Computed values

compound; space group; theory; remark; direction-averaged hole mass mh (harmonic mean) [mₑ]
ordered Zr₀.₅Ti₀.₅O₂; P2₁, No. 4; LDA; doubtful; 1.600
Ge₂HfN₄; Pm, No. 6; PBE; doubtful; 2.472